Simulation summary

clean (111)-oriented Cu$_{2}$O surface, surface Cu atom (bonded to O, and to N of the adsorbate; 0.3 Å below the adsorbate-free surface's top heavy atom) beside intact adsorbed SiMe2(NMe2)2, coverage 0.81 per nm²
functional: HSE06 ΔSCF on r2SCAN+rVV10 geometries
remark: its lab check passed, but had no case like this; another termination may be more stable; the surface is metastable, as it has a lower form; less sure for a transition metal in a compound
Cu 2p3/2 core-level shift with respect to the substrate line: 0.34 eV

pristine Al(111), Cu atom (in C5H7CuO2; bonded to O, and to 3 Al of the surface) of the adsorbed product of the step Cu(acac)2 → Cu(acac)* + acac*, coverage 0.91 per nm²
functional: PBEsol ΔSCF on r2SCAN+rVV10 geometries
remark: not checked against measurements; the product may have lower forms; less sure for a transition metal in a compound
core-level Cu 2p3/2 binding-energy shift (relative to Cu bonded to 2 O and 2 C in gaseous Cu(hfac)(vtms), after adding the adsorbate-free surface's work function): -2.61 eV